DFT results

1. ordered Mg2Si0.75Ge0.25 [Pm-3m, no. 221]: PET-OMat-S (machine-learned potential) bulk modulus 62 GPa
2. K4NiPdAs4 [C2/m, no. 12]: PET-OMat-S (machine-learned potential) bulk modulus 19 GPa
3. TiWAgCu2 [I4mm]: PET-OMat-S (machine-learned potential) bulk modulus 144 GPa
4. MgZn4CdO6 [C2, no. 5]: SevenNet-0+D3(BJ) (machine-learned potential) bulk modulus 126 GPa
5. Zn3CdHg2S6 [P1]: Stillinger-Weber (force field) bulk modulus 70 GPa
6. NiAgCu2 [P2_1/m, no. 11]: EAM (force field) bulk modulus 117 GPa
7. InBGa4Al6Sb12 [Cm, no. 8]: PET-OMAD-S (machine-learned potential) bulk modulus 52 GPa
8. Ru4IrCu3Al6 [Amm2]: PET-OMAD-S (machine-learned potential) bulk modulus 181 GPa
9. CaSiGe [R3m, no. 160]: LDA bulk modulus 64 GPa
10. Mn2FeGe [Ama2, no. 40]: PET-OMat-S (machine-learned potential) bulk modulus 127 GPa
11. ordered Ta0.5Nb0.5Se4 [P422, no. 89]: SevenNet-0 (machine-learned potential) bulk modulus 26 GPa
12. Nb2VCN2 [I4/mmm]: PET-OMat-S (machine-learned potential) bulk modulus 262 GPa
13. ordered SnS1.25Te0.75 [R3m, no. 160]: PBE bulk modulus 30 GPa
14. Na2Sr6BiSbO12 [R-3, no. 148]: SevenNet-0+D3(BJ) (machine-learned potential) bulk modulus 90 GPa
15. InAlSbAs [P3m1, no. 156]: PBE bulk modulus 48 GPa
16. fcc Sr: r2SCAN+D3(BJ) (remark: doubtful: differences from other cells or methods may come from unequal k-meshes, smearings or other settings) bulk modulus 13 GPa [expt.: bulk modulus 11.6 GPa (298 K, isothermal)]
17. Mg2GeSnN4 [Pc, no. 7]: MACE-MPA-0 (machine-learned potential) bulk modulus 132 GPa
18. Ba2TiNbS6 [P-3m1, no. 164]: LDA bulk modulus 61 GPa
19. Al6As5P [Cm]: PET-OMat-S (machine-learned potential) bulk modulus 70 GPa
20. PbSiGe10 [P1, no. 1]: PET-OMat-S (machine-learned potential) bulk modulus 46 GPa
21. ZrAsP [Pmc21]: PET-OMat-S (machine-learned potential) bulk modulus 116 GPa
22. ordered CdSe0.8Te0.2 [I-4m2, no. 119]: MACE-MPA-0 (machine-learned potential) bulk modulus 38 GPa
23. Ca6N2BiSb [Fm-3m, no. 225]: PET-OMAD-S+D3(BJ) (machine-learned potential) bulk modulus 65 GPa
24. Ru3NiPt2Al6 [Cmmm]: MACE-MPA-0 (machine-learned potential) bulk modulus 204 GPa
25. TiCo6Si3Ge3 [P3m1, no. 156]: PET-OMat-S (machine-learned potential) bulk modulus 185 GPa
26. MgZnGe2O6 [Cm, no. 8]: SevenNet-0 (machine-learned potential) bulk modulus 111 GPa
27. zinc-blende CdS: PET-OMAD-S (machine-learned potential) bulk modulus 60 GPa [expt.: CdS (greenockite, P63mc): bulk modulus 62.7 GPa (single crystal, 298 K, adiabatic)]
28. MgZnCd4Te6 [Cm, no. 8]: PET-OMat-S (machine-learned potential) bulk modulus 36 GPa
29. ScGaBiAlO6 [R3, no. 146]: PBE bulk modulus 144 GPa
30. ordered Si0.5Ge0.5C [P-4m2, no. 115]: PBE bulk modulus 192 GPa
31. ordered InP0.5Sb0.5 [P3m1, no. 156]: PBEsol bulk modulus 53 GPa
32. Zn6Te2SSe3 [C2]: PET-OMAD-S+D3(BJ) (machine-learned potential) bulk modulus 64 GPa